First-principles data

r2SCAN meta-GGA gives GaNbAu₂ (P4/mmm) a hyperbolic window width of 0.00 eV and an average interband ε₂ between 800 and 2500 nm of 35.
r2SCAN meta-GGA gives ordered Ba₀.₅Ca₀.₅AgAu (P3̄m1) a hyperbolic window width of 0.00 eV and an average interband ε₂ between 800 and 2500 nm of 23.
r2SCAN meta-GGA predicts that Sc4PtGa3 (Pmm2) has a hyperbolic window width of 0.00 eV and an average interband ε₂ between 800 and 2500 nm of 38.
r2SCAN meta-GGA gives Zn₄Ni₂Ca₃ (C2/m) a hyperbolic window width of 0.00 eV and an average interband ε₂ between 800 and 2500 nm of 36.
r2SCAN meta-GGA gives AgCuMg (P4/nmm) a hyperbolic window width of 0.00 eV and an average interband ε₂ between 800 and 2500 nm of 24.
r2SCAN meta-GGA gives Al₅Ag₃Ba₂ (Ibam) a hyperbolic window width of 0.00 eV and an average interband ε₂ between 800 and 2500 nm of 39.
r2SCAN meta-GGA predicts that SnIr₃La₂ (R3̄m) has a hyperbolic window width of 0.00 eV and an average interband ε₂ between 800 and 2500 nm of 40.
r2SCAN meta-GGA predicts that Ni₅BaP₃ (Cmcm) has a hyperbolic window width of 0.00 eV and an average interband ε₂ between 800 and 2500 nm of 33.
r2SCAN meta-GGA predicts that Al₅InY₆ (Immm) has a hyperbolic window width of 0.00 eV and an average interband ε₂ between 800 and 2500 nm of 22.
r2SCAN meta-GGA gives Ga3Bi (P4mm) a hyperbolic window width of 0.00 eV and an average interband ε₂ between 800 and 2500 nm of 57.
r2SCAN meta-GGA gives SrIrIn2 (Cmcm) a hyperbolic window width of 0.00 eV and an average interband ε₂ between 800 and 2500 nm of 27.
r2SCAN meta-GGA predicts that SrCaPt2Zn (Imm2) has a hyperbolic window width of 0.00 eV and an average interband ε₂ between 800 and 2500 nm of 20.
r2SCAN meta-GGA gives AuCu₄Y₅ (P4/mmm) a hyperbolic window width of 0.00 eV and an average interband ε₂ between 800 and 2500 nm of 30.
r2SCAN meta-GGA gives Sn₃NiMg (Cmmm) a hyperbolic window width of 0.00 eV and an average interband ε₂ between 800 and 2500 nm of 40.
r2SCAN meta-GGA predicts that ScGeSi (Cmcm) has a hyperbolic window width of 0.00 eV and an average interband ε₂ between 800 and 2500 nm of 36.
r2SCAN meta-GGA predicts that ZnPd₂Sc₄ (R3̄m) has a hyperbolic window width of 0.00 eV and an average interband ε₂ between 800 and 2500 nm of 40.
r2SCAN meta-GGA predicts that Zn₃Ni₂Sc₂ (C2/m) has a hyperbolic window width of 0.00 eV and an average interband ε₂ between 800 and 2500 nm of 43.
r2SCAN meta-GGA gives GaZn₆Mg₂ (P3̄m1) a hyperbolic window width of 0.00 eV and an average interband ε₂ between 800 and 2500 nm of 70.
r2SCAN meta-GGA gives CrTaHf (Imma) a hyperbolic window width of 0.00 eV and an average interband ε₂ between 800 and 2500 nm of 39.
r2SCAN meta-GGA predicts that Ga₈NiLa₂ (P4/mmm) has a hyperbolic window width of 0.00 eV and an average interband ε₂ between 800 and 2500 nm of 50.
r2SCAN meta-GGA gives Sc4InSnN2 (P-6m2) a hyperbolic window width of 0.00 eV and an average interband ε₂ between 800 and 2500 nm of 28.
r2SCAN+rVV10 gives PdTe₂ (Pnma) a hyperbolic window width of 0.00 eV and an average interband ε₂ between 800 and 2500 nm of 51.
r2SCAN meta-GGA predicts that Al₂PdLa (Cmcm) has a hyperbolic window width of 0.00 eV and an average interband ε₂ between 800 and 2500 nm of 32.
r2SCAN meta-GGA gives Ca2Ag5Ga5 (Pmmm) a hyperbolic window width of 0.00 eV and an average interband ε₂ between 800 and 2500 nm of 35.
r2SCAN meta-GGA predicts that Al₄ZnPd₃La₂ (P4̄m2) has a hyperbolic window width of 0.00 eV and an average interband ε₂ between 800 and 2500 nm of 37.
r2SCAN meta-GGA gives BiIn₄Mg₃ (C2/m) a hyperbolic window width of 0.00 eV and an average interband ε₂ between 800 and 2500 nm of 69.
r2SCAN meta-GGA gives ZnRhCaSi₂ (I4̄m2) a hyperbolic window width of 0.00 eV and an average interband ε₂ between 800 and 2500 nm of 30.
r2SCAN meta-GGA predicts that RuMg₂La₂ (C2/c) has a hyperbolic window width of 0.00 eV and an average interband ε₂ between 800 and 2500 nm of 37.
r2SCAN meta-GGA predicts that Ga₄Ir₂NiSr (R3̄m) has a hyperbolic window width of 0.00 eV and an average interband ε₂ between 800 and 2500 nm of 27.
r2SCAN meta-GGA predicts that Ba3Cu4Ga2 (C2/m) has a hyperbolic window width of 0.00 eV and an average interband ε₂ between 800 and 2500 nm of 32.
r2SCAN meta-GGA gives Ir₄Zr₃Li (I4/mmm) a hyperbolic window width of 0.00 eV and an average interband ε₂ between 800 and 2500 nm of 33.
r2SCAN meta-GGA predicts that GaFe₂Sc (Pmma) has a hyperbolic window width of 0.00 eV and an average interband ε₂ between 800 and 2500 nm of 37.